Simulation summary

According to r2SCAN on r2SCAN+rVV10 geometries, adsorbed atomic O on dehydrated amorphous SiO₂ with strained, exposed Si sites and 1.4 free OH/nm² (coverage 0.69 per nm²) (remark: one small patch, and a learned potential made the glass; the surface is metastable, as it has a lower form; a bond of the surface opens) has a shift of the vacuum level by the adsorbate (relative to the adsorbate-free surface) of -0.13 eV.